First-principles data

## SnGeSi₂O₈ (space group Immm)
PET-OMAD-S (machine-learned potential) results
atomic volume: 9.3 Å³/atom

## ordered GaTe₀.₅Se₀.₅ (space group P6₃mc), (0001) biaxial strain, ε = -1.5%
PET-MAD-S 1.6+D3(BJ) (machine-learned potential) results
lowest optical phonon frequency at Γ (imaginary shown as negative): 17.75 cm⁻¹